Computed values

According to EAM (force field), TaPtCu$_4$ (F-43m) has a bulk modulus K of 183 GPa.

At the DFT-PBEsol level, Li$_7$O$_2$Cl$_3$ (I4/mmm) shows a bulk modulus K of 49 GPa.

At the PET-OMat-S (machine-learned potential) level, ordered Mg$_{1.5}$Zn$_{0.5}$Au (Cmmm) shows a bulk modulus K of 66 GPa.

At the MACE-MPA-0 (machine-learned potential) level, Zr$_3$Co$_4$Zn (R-3m) shows a bulk modulus K of 143 GPa.

According to DFT-PBEsol, LaY3Se6 (Fdd2) has a bulk modulus K of 40 GPa.

According to optB88-vdW, Sr2AuP (R3m) has a bulk modulus K of 39 GPa.

According to DFT-PBEsol, Hf$_3$Bi$_2$ (R-3m) has a bulk modulus K of 86 GPa.

According to DFT-PBEsol, CSi$_5$ (P2/m) has a bulk modulus K of 105 GPa.

At the DFT-PBEsol level, Rh$_4$NiPtAl$_6$ (I4/mmm) shows a bulk modulus K of 201 GPa.

According to DFT-PBEsol, Ti$_4$RuPd (P4/mmm) has a bulk modulus K of 167 GPa.

At the DFT-PBEsol level, PtCu3 (P63/mmc) shows a bulk modulus K of 194 GPa.

At the PET-OMat-S (machine-learned potential) level, BaSrCaFeO$_5$ (Imm2) shows a bulk modulus K of 96 GPa.

According to PET-MAD-S 1.6 (machine-learned potential), Na$_2$H$_2$S (C2/c) has a bulk modulus K of 29 GPa.

According to GFN1-xTB (tight binding), InGa$_3$N$_3$As (Cm) has a bulk modulus K of 80 GPa.

According to PET-OMAD-S (machine-learned potential), Ti$_3$Bi (Pm-3n) has a bulk modulus K of 110 GPa.

At the DFT (LDA) level, MgCd2HgSSe3 (Pm) shows a bulk modulus K of 62 GPa.